{"formula": "BaBiO2Br", "sg": "I4mm, tetragonal", "case": "(100) face, 6.1 Å slab", "xc": "DFT (PBE)", "remark": "doubtful: it includes the strain energy of another functional's geometry", "surface energy [J/m2]": 0.67}
{"formula": "germanium dioxide", "sg": "Pa-3, cubic", "case": "(001) face, 4.8 Å slab", "xc": "MACE-MPA-0 (machine-learned potential)", "surface energy [J/m2]": 0.97}
{"formula": "rock-salt CdS", "sg": "Fm-3m", "case": "(110) surface, 9.5 Å film", "xc": "DFT (PBEsol)", "surface energy [J/m2]": 0.74}
{"formula": "W2Mo", "sg": "I4/mmm, tetragonal", "case": "(001) face, 18.9 Å slab", "xc": "BLYP", "remark": "doubtful: it includes the strain energy of another functional's geometry", "surface energy [J/m2]": 3.38}
{"formula": "Mg2ZnS3", "sg": "P-3m1", "case": "(11-20) surface, 5.4 Å film", "xc": "PBE+D3", "remark": "doubtful: it includes the strain energy of another functional's geometry", "surface energy [J/m2]": 1.21}
{"formula": "Pt2Sn3", "sg": "P63/mmc, hexagonal", "case": "(0001) face, 6.5 Å slab", "xc": "PET-OMat-S (machine-learned potential)", "surface energy [J/m2]": 0.65}
{"formula": "Ga3PAs2", "sg": "Imm2", "case": "(100) surface, 7.9 Å film", "xc": "revPBE+D3(BJ)", "remark": "doubtful: it includes the strain energy of another functional's geometry", "surface energy [J/m2]": 1.00}
{"formula": "marcasite-type ruthenium ditelluride", "sg": "Pnnm, orthorhombic", "case": "(100) face, 13.4 Å slab", "xc": "DFT (PBE)", "surface energy [J/m2]": 1.27}
{"formula": "MgAl", "sg": "R-3m, rhombohedral", "case": "(10-10) face, 3.5 Å slab", "xc": "SevenNet-0 (machine-learned potential)", "surface energy [J/m2]": 0.82}
{"formula": "zinc germanium nitride", "sg": "R3m, rhombohedral", "case": "(11-20) face, 9.5 Å slab", "xc": "PBE+D3", "remark": "doubtful: it includes the strain energy of another functional's geometry", "surface energy [J/m2]": 1.59}
{"formula": "lanthanum yttrium oxide", "sg": "P3m1, trigonal", "case": "(11-20) face, 3.8 Å slab", "xc": "BLYP", "remark": "doubtful: it includes the strain energy of another functional's geometry", "surface energy [J/m2]": 0.80}
{"formula": "VMoN2", "sg": "P-6m2, hexagonal", "case": "(11-20) face, 4.2 Å slab", "xc": "DFT (r2SCAN)", "surface energy [J/m2]": 2.66}
{"formula": "osbornite (titanium nitride)", "case": "(110) face, 8.9 Å slab", "xc": "revPBE", "surface energy [J/m2]": 2.55}
{"formula": "YFeNiSi2", "sg": "I-4m2, tetragonal", "case": "(100) face, 5.8 Å slab", "xc": "RPBE", "remark": "doubtful: it includes the strain energy of another functional's geometry", "surface energy [J/m2]": 2.02}
{"formula": "SrCaPCl", "sg": "P4/mmm", "case": "(110) surface, 9.1 Å film", "xc": "revPBE+D3(BJ)", "remark": "doubtful: it includes the strain energy of another functional's geometry", "surface energy [J/m2]": 0.55}
{"formula": "rock-salt tantalum carbide", "sg": "Fm-3m, cubic", "case": "(110) face, 11.0 Å slab", "xc": "r2SCAN+D3(BJ)", "surface energy [J/m2]": 3.93, "experiment": "TaC (phase not stated): mean surface energy 1.29 J/m² (1373 K)"}
{"formula": "Al2PAs", "sg": "R3m", "case": "(11-20) surface, 5.9 Å film", "xc": "WC", "remark": "doubtful: it includes the strain energy of another functional's geometry", "surface energy [J/m2]": 0.94}
{"formula": "Zr4CAs4", "sg": "I4/mmm", "case": "(100) surface, 4.6 Å film", "xc": "DFT (PBEsol)", "surface energy [J/m2]": 0.68}
{"formula": "In2AlNP2", "sg": "P3m1, trigonal", "case": "(11-20) face, 7.7 Å slab", "xc": "PET-OMat-S (machine-learned potential)", "surface energy [J/m2]": 0.62}
{"formula": "Sc2AlN3", "sg": "Immm, orthorhombic", "case": "(001) face, 4.6 Å slab", "xc": "DFT (PBE)", "surface energy [J/m2]": 2.95}
{"formula": "B2 VFe", "case": "(110) face, 6.0 Å slab", "xc": "DFT (PBEsol)", "surface energy [J/m2]": 2.70}
{"formula": "L11 NiCu", "sg": "R-3m, rhombohedral", "case": "(10-10) face, 3.6 Å slab", "xc": "vdW-DF-C09", "remark": "doubtful: it includes the strain energy of another functional's geometry", "surface energy [J/m2]": 2.84}
{"formula": "AgCu2Sn", "sg": "Pmn21, orthorhombic", "case": "(100) face, 4.4 Å slab", "xc": "DFT (PBEsol)", "surface energy [J/m2]": 0.93}
{"formula": "IrCoGeSi", "sg": "P21, monoclinic", "case": "(100) face, 13.9 Å slab", "xc": "PET-OMat-S (machine-learned potential)", "surface energy [J/m2]": 1.38}
{"formula": "Al4GeO8", "sg": "C2/m, monoclinic", "case": "(001) face, 15.1 Å slab", "xc": "MACE-MPA-0 (machine-learned potential)", "surface energy [J/m2]": 1.27}
{"formula": "NbPt2", "sg": "Immm, orthorhombic", "case": "(010) face, 8.0 Å slab", "xc": "MACE-MPA-0 (machine-learned potential)", "surface energy [J/m2]": 2.64}
{"formula": "fluorite-type CoSi2", "sg": "Fm-3m", "case": "(110) surface, 3.8 Å film", "xc": "PET-OMAD-S (machine-learned potential)", "surface energy [J/m2]": 1.88}
{"formula": "ordered Cs0.25Rb0.75", "sg": "Fm-3m, cubic", "case": "(110) face, 16.0 Å slab", "xc": "revPBE", "remark": "doubtful: it includes the strain energy of another functional's geometry", "surface energy [J/m2]": 0.06}
{"formula": "tiemannite (mercury selenide)", "case": "(110) face, 17.4 Å slab", "xc": "r2SCAN+rVV10", "remark": "doubtful: it includes the strain energy of another functional's geometry", "surface energy [J/m2]": 0.28}
{"formula": "ordered In0.5Ga0.5As0.5Sb0.5", "sg": "R3m, rhombohedral", "case": "(11-20) face, 4.3 Å slab", "xc": "DFT (PBEsol)", "surface energy [J/m2]": 0.35}
{"formula": "Ge2N2O", "sg": "Cmc21, orthorhombic", "case": "(010) face, 11.7 Å slab", "xc": "DFT-LDA", "remark": "doubtful: it includes the strain energy of another functional's geometry", "surface energy [J/m2]": 1.74}
{"formula": "ordered CdS0.5Se0.5", "sg": "P3m1, trigonal", "case": "(11-20) face, 8.6 Å slab", "xc": "revTPSS", "remark": "doubtful: it includes the strain energy of another functional's geometry", "surface energy [J/m2]": 0.26}